DFT results

According to r2SCAN, LuZnSi [P63/mmc] has an elastic shear modulus of 65 GPa and a modulus of elasticity in tension of 159 GPa. According to PBE, Al5Ni7Ti3 [R3m, no. 160] has an elastic shear modulus of 66 GPa and a modulus of elasticity in tension of 173 GPa. According to PBE, antiperovskite CNi3Zn has an elastic shear modulus of 59 GPa and a modulus of elasticity in tension of 161 GPa. At the r²SCAN+rVV10 level, F8GeTh [P2_1/m, no. 11] shows an elastic shear modulus of 26 GPa and a modulus of elasticity in tension of 67 GPa. At the r²SCAN+rVV10 level, Cl3KrY [Pm-3m, no. 221] shows an elastic shear modulus of 22 GPa and a modulus of elasticity in tension of 56 GPa. According to PBE, Sc2CoNiGa2 [Pmc21] has an elastic shear modulus of 40.3 GPa and a modulus of elasticity in tension of 108 GPa. At the r2SCAN level, FeTa2 [I4/mcm, no. 140] shows an elastic shear modulus of 65.1 GPa and a modulus of elasticity in tension of 177 GPa. At the PBE level, MoIr2Zn [P-6m2] (no spin) shows an elastic shear modulus of 126 GPa and a modulus of elasticity in tension of 322 GPa.